DFT results

Compound	System	Theory	Remark	Result
bare NiAl(110) surface	reaction Hf(NMe2)4 → Hf(NMe2)3* + NMe2* (Hf(NMe2)4 = tetrakis(dimethylamido)hafnium), 0.92 nm² periodic slab model	r2SCAN+rVV10	this method missed its lab check on barriers; crowded by its periodic images; the saddle may be that of another motion	energy barrier with respect to the adsorbed state 0.68 eV; apparent barrier (transition state vs. separated reactants) -1.76 eV
methyl-functionalized amorphous SiO2 (model of SiOCH) with 2.8 Si-CH3/nm² and 1.4 OH/nm²	reaction imidazole → N2C3H3* + H* (by N-H scission, opening one of the surface's Si-O bonds), 1.45 nm² periodic slab model	optB88-vdW//r2SCAN+rVV10	r2SCAN+rVV10 missed its lab check on barriers; a lower path may exist; one patch of a glass that a learned potential made; the slab may have a lower form	energy barrier with respect to the adsorbed state 2.60 eV; apparent barrier (transition state vs. separated reactants) 1.40 eV
Si(111), with one H on each top Si atom	etch step (*Si)SiI3 + HF(g) + H2O(g) → *SiH + H2O(g) + SiI3F(g) (HF breaking the last Si-Si back bond, with H2O as the proton's relay), 1.15 nm² cell	rev-vdW-DF2//r2SCAN+rVV10	r2SCAN+rVV10 missed its lab check on barriers; the saddle covers only part of the step	reaction barrier measured from the adsorbed initial state 1.92 eV; E(TS) − E(separated reactants) 1.14 eV; ΔE‡_rev (adsorbed products → TS) 2.35 eV
bare TiN(100) surface	reaction SiMe3(NHSiMe3) → hmds* + H* (by N-H scission, with the H going to the surface's N; SiMe3(NHSiMe3) = hexamethyldisilazane), 1.16 nm² periodic slab model	r2SCAN+rVV10	this method missed its lab check on barriers	energy barrier with respect to the adsorbed state 0.87 eV; apparent barrier (transition state vs. separated reactants) -0.13 eV